Crystal  Symmetry  Case  Functional  Remark  ΔE$_f$ [eV]
AlGaN$_2$  P3m1  neutral Ga vacancy (V$_{Ga}$), 36-atom cell, from the pure elements  GGA-PBE  doubtful: it includes the strain energy of another functional's geometry  7.5
Bi$_2$Sb$_2$Se$_3$Te$_3$  P1  neutral Te-on-Se antisite defect (Te$_{Se}$) (next to 1 Bi and 2 Sb), 30-atom cell, from the pure elements  DFT-LDA  doubtful: it includes the strain energy of another functional's geometry  0.2
Mo$_3$S$_6$Se$_2$W  P3m1  neutral W-on-Mo antisite defect (W$_{Mo}$) (site 2 of 3), 36-atom cell, from the pure elements  PBE+D3(BJ)  -  0.2
Co$_2$MnTi  Fm$\bar{3}$m  neutral Co-on-Mn antisite defect (Co$_{Mn}$), 32-atom cell, from the pure elements  LAK  doubtful: it includes the strain energy of another functional's geometry  0.5
Mo4SSe7  P3m1  neutral Se-on-Mo antisite (site 1 of 4), 36-atom cell, from the pure elements  rev-vdW-DF2  -  4.9
MgO$_3$Zn$_2$  P3m1  neutral O vacancy (V$_{O}$) (site 2 of 6), 36-atom cell, from the pure elements  GGA-PBEsol  -  3.8
HgSe$_2$Zn  P3m1  neutral Zn vacancy (V$_{Zn}$) (site 3 of 3), 36-atom cell, from the pure elements  r2SCAN+D3(BJ)  doubtful: it includes the strain energy of another functional's geometry  3.2
InO$_4$ScZn  R3m  neutral In-on-Sc antisite defect (In$_{Sc}$), under +3% of biaxial strain in the (0001) plane, 28-atom cell, from the pure elements  GGA-PBEsol  -  4.8
Ge$_7$SSe$_7$Sn  Pm  neutral Se vacancy (V$_{Se}$) (site 4 of 7), 32-atom cell, from the pure elements  rVV10  -  1.5
FePdSi$_4$  R$\bar{3}$m  neutral Pd-on-Fe antisite defect (Pd$_{Fe}$), 24-atom cell, from the pure elements  SCAN  doubtful: it includes the strain energy of another functional's geometry  0.2
Ba$_2$O$_6$SnZr  P4/mmm  neutral O vacancy (V$_{O}$) (next to 2 Zr), 30-atom cell, from the pure elements  MACE-MPA-0 (machine-learned potential)  -  5.6
rock-salt LaSe  Fm$\bar{3}$m  neutral La vacancy (V$_{La}$), 32-atom cell, La-rich  rev-vdW-DF2  doubtful: it includes the strain energy of another functional's geometry  1.8